Crystal; Symmetry; Functional; Result
K-form P₄N₄Cl₈; -; r²SCAN+rVV10; "electron effective mass in the ab plane 1.5 m_0; electron effective mass along c 1.9 m_0"
La₂Ni₃ZnGe₄; P4̄m2, No. 115; r²SCAN; formation enthalpy -0.69 eV/atom
AuSb2; P-3m1; r²SCAN+rVV10; "unscreened Drude plasma energy 8.83 eV; lowest bare plasma energy over all polarisations 8.57 eV; lowest volume plasmon energy Ep 15.92 eV; Q_LSP (−ε′/ε″) at 633 nm 1.9; fraction of incident sunlight absorbed by an opaque specimen 14 %; visible light transmittance of a 10 nm film 14 %"
ordered Hg₀.₅Zn₀.₅Se; Pmn2₁, No. 31; r²SCAN+rVV10; "mean atoms-in-molecules (AIM) basin volume for Hg 26.0 Å³; mean atoms-in-molecules (AIM) basin volume for Zn 15.0 Å³; mean atoms-in-molecules (AIM) basin volume for Se 30.4 Å³"
InNb₄S₈; P6₃/mmc, No. 194; r²SCAN; D(EF) 0.30 per eV per atom
Be₂MnBr₆; Ibam, No. 72; r²SCAN+U+rVV10; "mean atoms-in-molecules (AIM) basin volume for Be 2.2 Å³; mean atoms-in-molecules (AIM) basin volume for Mn 14.5 Å³; mean atoms-in-molecules (AIM) basin volume for Br 38.1 Å³"
K₂Sc₂ZrTe₆; C2/m, No. 12; r²SCAN+rVV10; "mean atoms-in-molecules (AIM) basin volume for K 22.8 Å³; mean atoms-in-molecules (AIM) basin volume for Sc 11.8 Å³; mean atoms-in-molecules (AIM) basin volume for Zr 15.1 Å³; mean atoms-in-molecules (AIM) basin volume for Te 47.2 Å³"
MgGaBi; Pnma, No. 62; r²SCAN+rVV10; "mean atoms-in-molecules (AIM) charge on Mg 1.51 e; mean atoms-in-molecules (AIM) charge on Ga -0.07 e; mean atoms-in-molecules (AIM) charge on Bi -1.43 e"
K₃SbSe₃; P2₁3, No. 198; r²SCAN+rVV10; "shear modulus μ 9.6 GPa; elastic modulus 24.2 GPa; Poisson's ratio ν 0.26; mass density 3.45 g/cm3; modulus of hydrostatic compression 16.8 GPa; universal anisotropy index (5G_V/GR + KV/KR − 6) 0.08"
NiPt₅; C2/m, No. 12; r²SCAN; cell volume per atom 14.8 Å³ per atom
PdPtB; Pmn21; r²SCAN; worst-axis resistivity scaling figure of merit ρ0 × λ 22.3 ×10⁻¹⁶ Ω m²
MnIn₃Br₅; I4/mcm, No. 140; r²SCAN+U+rVV10; "TN 7.2 K; mean-field ordering temperature 11 K; Curie–Weiss θ -11 K; bandwidth of the spin-wave dispersion 1.1 meV; highest magnon speed 0.63 km/s; lowest magnon propagation speed 0.49 km/s"